Calculated properties

F$_{6}$FeNa$_{2}$Zn (C2/m, no. 12), (1,1) superlattice by r2SCAN -> largest spin moment on one atom 3.604 μB
LaCmBr$_{6}$ (P$\bar{6}$, no. 174) by PBEsol -> largest spin moment on one atom 6.729 μB
MnPtS$_{2}$Se$_{2}$ (Cm, no. 8), (1,1) superlattice by rMGGAC -> largest spin moment on one atom 3.470 μB
CrMn$_{2}$O$_{8}$W (Amm2, no. 38), (1,1) superlattice by HSE06 -> largest spin moment on one atom 4.485 μB